Simulation summary

* Sb-substituted m-phase Hf<sub>0.5</sub>Zr<sub>0.5</sub>O<sub>2</sub> (P21/c) with a Sb cation fraction of 18.8% and a compensating O-vacancy fraction of 4.69%, 0 GPa, Hf<sub>13</sub>Zr<sub>13</sub>Sb<sub>6</sub>O<sub>61</sub> quasirandom supercell, single configuration: DFT-PBEsol (remark: not checked against measurements) energy relative to the polar Pca21 phase -7.7 meV per formula unit